{"compound": "HfO₂ (amorphous)", "system": "one triplet O2 molecule, at one cell's lowest site, centred 2.2 Å from the nearest atom of the undisturbed glass, closest contact O to O 2.45 Å, at rest", "method": "r2SCAN+rVV10", "remark": "a learned potential made the glass; the search can miss sites where the gas takes an electron or reacts", "net molecular charge (Bader) [e]": -0.18, "guest-to-free-molecule spin moment ratio": 0.90, "molecular bond length [angstrom]": 1.230, "maximum displacement magnitude among the glass matrix atoms [angstrom]": 0.29, "ΔE_strain of the amorphous host [eV]": 0.33}
{"compound": "Sc₂O₃ (amorphous)", "system": "one H2 molecule, at one cell's bottleneck, in a ring of 3 Sc and 3 O atoms, centred 1.8 Å from the nearest atom of the undisturbed glass, closest contact H to Sc 1.94 Å, at the transition state", "method": "r2SCAN+rVV10", "remark": "a learned potential made the glass; for the intact gas, which may also react with the glass", "net molecular charge (Bader) [e]": -0.04, "molecular bond length [angstrom]": 0.756, "maximum displacement magnitude among the glass matrix atoms [angstrom]": 0.24, "ΔE_strain of the amorphous host [eV]": 0.46}
{"compound": "GeSe₂ (amorphous)", "system": "one NH3 molecule, at one cell's bottleneck, centred 2.26 Å from the nearest atom of the undisturbed glass, closest contact H to Se 2.66 Å, at the transition state", "method": "r2SCAN+rVV10", "remark": "a learned potential made the glass; one of the path's saddles is unconfirmed, so the barrier may be too low; a lower path may be missing", "net molecular charge (Bader) [e]": 0.00, "r_max (longest bond in the molecule) [angstrom]": 1.020, "maximum displacement magnitude among the glass matrix atoms [angstrom]": 0.92, "ΔE_strain of the amorphous host [eV]": 0.37}
{"compound": "GeO₂ (amorphous)", "system": "one H2O molecule, at one cell's lowest site, centred 2.51 Å from the nearest atom of the undisturbed glass, closest contact H to O 1.62 Å, at rest", "method": "r2SCAN+rVV10", "remark": "a learned potential made the glass", "net molecular charge (Bader) [e]": 0.08, "r_max (longest bond in the molecule) [angstrom]": 0.998, "maximum displacement magnitude among the glass matrix atoms [angstrom]": 0.44, "ΔE_strain of the amorphous host [eV]": 0.68}
{"compound": "TiO₂ (amorphous)", "system": "one H2O molecule, at one cell's bottleneck, in a ring of 7 Ti and 7 O atoms, centred 1.6 Å from the nearest atom of the undisturbed glass, closest contact H to O 1.48 Å, at the transition state", "method": "r2SCAN+rVV10", "remark": "a learned potential made the glass; bonds of the glass change; for the intact gas, which may also react with the glass; a lower path may be missing", "net molecular charge (Bader) [e]": 0.01, "r_max (longest bond in the molecule) [angstrom]": 1.000, "maximum displacement magnitude among the glass matrix atoms [angstrom]": 1.13, "ΔE_strain of the amorphous host [eV]": 2.28}
{"compound": "amorphous TiSi2O6", "system": "one NH3 molecule, at one cell's lowest site, centred 2.3 Å from the nearest atom of the undisturbed glass, closest contact H to O 1.78 Å, at rest", "method": "r2SCAN+rVV10", "remark": "a learned potential made the glass; bonds of the glass change; counted from a lower form of the glass", "net molecular charge (Bader) [e]": 0.09, "r_max (longest bond in the molecule) [angstrom]": 1.027, "maximum displacement magnitude among the glass matrix atoms [angstrom]": 0.60, "ΔE_strain of the amorphous host [eV]": 0.55}